Calculated properties

formula & system & functional & remark & result \\
\hline
Sr/Sn co-doped zinc-blende AlN (8.33% Sr and 8.33% Sn, as fractions of cation sites) & stress-free, Al$_{40}$Sr$_{4}$Sn$_{4}$N$_{48}$ SQS supercell, one configuration & r2SCAN+rVV10 & not checked against measurements & lattice constant a 4.502 angstrom \\
non-crystalline SiO$_{2}$ with F, in reconstructed form & one impact of a neutral 35 eV Ar atom, normal incidence, aimed 0.1 Å from the highest Si atom, on a line passing 0.89 Å from an F 0.8 Å above the top and 0.10 Å from an Si 0.4 Å below the top, slab at 0 K & r2SCAN molecular dynamics & one trajectory, not a mean; a learned potential made the glass & maximum F recoil energy in the slab 14.55 eV \\